formula	space group	theory	plasma frequency ω$_{p}$ [eV]	root-mean-square Fermi velocity [×10⁵ m/s]	ρλ [×10⁻¹⁶ Ω m²]	lowest free-carrier plasma energy [eV]	Drude plasma energy (maximum over directions) [eV]	ρλ product along the best axis [×10⁻¹⁶ Ω m²]
K3Np3SnS8	R-3m	r2SCAN+rVV10	1.76	3.10	54.9	0.25	2.15	36.9
Pd$_{2}$Ti	No. 71	r2SCAN	4.34	5.01	14.0	3.76	5.19	9.54
Co$_{12}$Nd$_{2}$P$_{7}$	No. 174	r2SCAN	1.53	1.66	40.5	1.34	1.85	29.1
Sc$_{2}$Sn$_{3}$	No. 43	r2SCAN	3.12	4.13	22.3	2.82	3.48	18.1
InPSr$_{4}$	No. 15	r2SCAN	0.94	2.46	160	0.80	1.15	119
Sc6Ru2Al	Immm	r2SCAN	1.61	1.72	34.7	1.53	1.71	31.7
Al$_{9}$Co$_{2}$	No. 14	r2SCAN	3.14	4.81	26.4	2.41	3.85	18.4
PPtRb	No. 187	r2SCAN+rVV10	5.87	6.88	11.3	0.57	7.17	7.63